formula & symmetry & functional & m$_e$* [mₑ] \\
\hline
C$_{10}$H$_8$N$_{14}$O$_{10}$ & P$\bar{1}$, triclinic & r2SCAN+rVV10 & 13.00 \\
C16H11AgN4O3 & P-1 & r2SCAN+rVV10 & 2.20 \\
FeSnF$_4$ & C2/c, monoclinic & r2SCAN+U & 0.90 \\
NaFe(AsO4)F & C2/c & r2SCAN+U & 16.00 \\